{"formula": "CaAl2Si2-type BaMg₂As₂", "xc": "ensemble Monte Carlo (on r2SCAN's valleys corrected by HSE06)", "peak drift velocity v_p of electrons at 600 K [10⁷ cm/s]": 0.669, "field required for 90% of maximum electron velocity at 600 K [kV/cm]": 120, "MC-simulated electron mobility μ_n along the applied field at T = 600 K [cm² V⁻¹ s⁻¹]": 60, "electron ⟨E⟩ at 100 kV/cm, 600 K [eV]": 0.150, "mean electron velocity over the first 50 nm of travel (E = 100 kV/cm, T = 600 K) [10⁷ cm/s]": 0.53, "drift velocity of electrons at 600 K in an electric field of 100 kV/cm [10⁷ cm/s]": 0.53}
{"formula": "CaMg₂As₂", "sg": "P3̄m1", "case": "bands: hse06, direction: fastest, kelvin: 600, field: 100, length: 50, screening: 0.0172", "xc": "ensemble Monte Carlo (on r2SCAN's valleys corrected by HSE06, with an input set by hand)", "remark": "with an input chosen by hand", "peak drift velocity v_p of electrons at 600 K [10⁷ cm/s]": 0.528, "field required for 90% of maximum electron velocity at 600 K [kV/cm]": 67, "drift velocity of electrons at 600 K in an electric field of 100 kV/cm [10⁷ cm/s]": 0.53, "electron ⟨E⟩ at 100 kV/cm, 600 K [eV]": 0.241, "mean electron velocity over the first 50 nm of travel (E = 100 kV/cm, T = 600 K) [10⁷ cm/s]": 0.63, "MC-simulated electron mobility μ_n along the applied field at T = 600 K [cm² V⁻¹ s⁻¹]": 97}
{"formula": "Sb2SiO5", "sg": "C2/c", "xc": "ensemble Monte Carlo (on r2SCAN's valleys corrected by HSE06)", "peak drift velocity v_p of electrons at 600 K [10⁷ cm/s]": 0.54, "field required for 90% of maximum electron velocity at 600 K [kV/cm]": 1400, "MC-simulated electron mobility μ_n along the applied field at T = 600 K [cm² V⁻¹ s⁻¹]": 12, "electron ⟨E⟩ at 100 kV/cm, 600 K [eV]": 0.129, "mean electron velocity over the first 50 nm of travel (E = 100 kV/cm, T = 600 K) [10⁷ cm/s]": 0.11, "drift velocity of electrons at 600 K in an electric field of 100 kV/cm [10⁷ cm/s]": 0.11}